First-principles data

formula	case	functional	remark	result
Al(CH3CH(CH2)CH3)3 on the Al/Ni-terminated NiAl(110) surface	-	r2SCAN+rVV10//rev-vdW-DF2	the same calculation in rev-vdW-DF2 missed its lab check; some starts fell apart, so it may be short-lived	adsorption energy (negative if bound) -1.38 eV; formation energy (against Al(s), CH4(g) and H2(g)) 7.39 eV
AlMe2Cl adsorbed on bare 4H-SiC(11-20)	coverage 0.93 per nm², intact	RPA@PBEsol//r2SCAN+rVV10	not checked against measurements; counts from the monomer, though the vapour can be largely dimers	adsorption energy (negative if bound) -3.08 eV